formula; case; method; remark; trap-limited defect diffusivity at 100 °C as log10(D in cm²/s), EF at the CBM, trapping in charge state -1; trap-limited defect diffusivity at 200 °C as log10(D in cm²/s), EF at the CBM, trapping in charge state -1; trap-limited defect diffusivity at 300 °C as log10(D in cm²/s), EF at the CBM, trapping in charge state -1; trap-limited defect diffusivity at 400 °C as log10(D in cm²/s), EF at the CBM, trapping in charge state -1
interstitial hydrogen in amorphous InGaZnO₄; mean across samples; DD-PBE0 + transition-state theory with r²SCAN prefactors; "a learned potential made the glass; the activation energy is too high, to judge by measurements"; -19.7; -15.8; -13.3; -11.5